GaAlBSb3 [Imm2]
functional: DFT-r2SCAN
remark: doubtful: the gap is so narrow that the bands may be inverted
hole mass (harmonic mean over directions): 0.111 m_e